{"compound": "monoclinic FePd2Pt2", "space_group": "Cm", "method": "GGA-PBEsol", "ΔE_mix vs. I4/m FePt4 and I4/m FePd4 [meV atom⁻¹]": -11.61, "Poisson's ratio (Voigt–Reuss–Hill average)": 0.346, "speed of sound (longitudinal, polycrystalline) [km/s]": 4.641, "vt (polycrystal) [km/s]": 2.251, "Debye temperature from elastic wave velocities [K]": 310.4}